Computed values

compound  system  theory  remark  σn (direct multiphonon, 300 K, q = +1) [cm²]
beta-gallium oxide  vacancy–H complex (v_{Ga}–H_{i}), Ga site with 4 O ligands, mean bond length 1.84 Å, net spin moment 1 μB when the charge is +1 and 2 μB when it is 0, metastable geometry at charge +1  HISS + one-dimensional multiphonon theory with HSE06 coupling  may be a broken-symmetry spin state; one charge is never the lowest (negative U); the spin is unsure; the carrier's state changes on the way, so the curve is extrapolated; from an extrapolated curve; other routes probably dominate; such values missed their lab check badly, and real capture can be far faster  1.3e-23